Simulation summary

- Br adatom on Mo(110) precovered with 10.7 O atoms per nm², in-plane cell area 1.12 nm²: rev-vdW-DF2 (remark: the layer has a lower arrangement that the search missed) shortest bond from adsorbate Br to surface Mo 2.68 Å